DFT results

1. CaAg6Al6 (Immm): DFT-r2SCAN real part of the dielectric function at 633 nm -14, imaginary part of the dielectric function at 633 nm 22
2. tetragonal Ca1 Cd1 F8 Na1 Y1 (I-4m2, no. 119): DFT-HSE06 calculated direct gap E_g^dir 7.55 eV, calculated E_gap with SO coupling 7.48 eV
3. rhombohedral Cl8 K4 Na1 Rb3 (R-3m, no. 166): r²SCAN+rVV10 m*_DOS (electrons) 0.44 m₀, conduction band effective density of states N_c at room temperature 7.4e+18 per cm³, splitting between the lowest and second-lowest conduction bands 1.09 eV, effective mass (holes) 3.7 m₀, density of states effective mass of holes 7.2 m₀, effective density of states in the valence band at room temperature 4.8e+20 per cm³
4. tetragonal Au1 Cs5 O2 Po1 (P4/mmm, no. 123): r²SCAN+rVV10 electric field gradient V_zz at Po 3.17 ×10²¹ V/m², EFG asymmetry parameter η at the Po site 0.00, electric field gradient V_zz at O 11.0 ×10²¹ V/m², EFG asymmetry parameter η at the O site 0.00, magnitude of C_Q(O) 6.82 MHz, highest pure quadrupole resonance frequency of oxygen 2.04 MHz
5. rhombohedral C8H2Mn2O6 (R-3, no. 148): r²SCAN + spin-orbit coupling magnetocrystalline anisotropy K -0.032 MJ/m³, magnetocrystalline anisotropy (MCA) -0.046 meV per magnetic atom
6. monoclinic Al5 Mg2 Rh3 (C2/c, no. 15): DFT-r2SCAN electric field gradient V_zz at Mg 1.18 ×10²¹ V/m², EFG asymmetry parameter η at the Mg site 0.53, magnitude of C_Q(Mg) 5.70 MHz, highest pure quadrupole resonance frequency of magnesium 1.63 MHz
7. rhombohedral Ac3 Cs4 La1 S8 (R-3m, no. 166): r²SCAN+rVV10 ∂E_g/∂p -39.0 meV/GPa, calculated dE_g/d ln V 1.53 eV, incompressibility K 39.2 GPa
8. tetragonal Ba10 Bi4 O3 (I4/mmm, no. 139): r²SCAN+rVV10 reflectance at 450 nm 35 %, reflectance at 550 nm 32 %, reflectance at 633 nm 28 %, reflectance at 650 nm 27 %